Q: What does transition-state theory on r²SCAN+rVV10 give for the reaction [C2H3O2]* + Ru(EtCp)(dmpd) → dmpd* + [C2H3O2]Ru(EtCp)* (Ru(EtCp)(dmpd) = (2,4-dimethylpentadienyl)(ethylcyclopentadienyl)ruthenium) at a full inhibitor layer of acetic acid (bound by AcOH + OH* → C2H3O2* + H2O; 3.4 per nm²) on amorphous SiO2 with 4.1 OH per nm² (1.45 nm² cell, gas at 10 Pa) (remark: not checked against measurements; a higher saddle may lie on the way; crowded by its periodic images; from a constrained structure, not a true saddle; one patch of a glass that a learned potential made; the slab has a lower form; with estimated vibrations)?
A: The log10 of the net rate per site in s⁻¹, ignoring competing reactions (150 °C) is -29.1, the log10 of the net rate per site in s⁻¹, ignoring competing reactions (250 °C) is -23.9 and the log10 of the net rate per site in s⁻¹, ignoring competing reactions (350 °C) is -20.3.

Q: What does transition-state theory on optB88-vdW//r²SCAN+rVV10 give for the reaction N-H* + MoO2Cl2 → N-MoO2Cl* + HCl at a full inhibitor layer of butylamine (bound by BuNH2 → C4H11N*; 1.7 per nm²) on amorphous Si3N4 surface with 4.3 NH2 nm⁻² and 4.3 NH nm⁻² (lateral cell area 1.16 nm², under 10 Pa of gas) (remark: not checked against measurements; an unconfirmed saddle; its edge-sharing tetrahedra may be unusually reactive; one patch of a glass that a learned potential made; the separated products may be too high; the slab has a lower form; with estimated vibrations)?
A: The log10 of the net rate per site in s⁻¹, ignoring competing reactions (250 °C) is 1.1, the log10 of the net rate per site in s⁻¹, ignoring competing reactions (400 °C) is 3.8 and the log10 of the net rate per site in s⁻¹, ignoring competing reactions (550 °C) is 3.8.

Q: What does transition-state theory on r²SCAN+rVV10 give for the reaction Ti(NMe2)4 → C8H23N4Ti* + H* (by C-H scission; Ti(NMe2)4 = tetrakis(dimethylamido)titanium) at a full inhibitor layer of acetylacetone (enol) (bound by Hacac → C5H7O2* + ½ H2; 2.5 per nm²), less one molecule per cell, on bare (0001) face of ruthenium (lateral cell area 1.57 nm², under 10 Pa of gas) (remark: not checked against measurements; assumes that the H is carried off; with estimated vibrations)?
A: The log10 of the net rate per site in s⁻¹, ignoring competing reactions (150 °C) is 0.2, the log10 of the net rate per site in s⁻¹, ignoring competing reactions (250 °C) is -1.1 and the log10 of the net rate per site in s⁻¹, ignoring competing reactions (350 °C) is -2.0.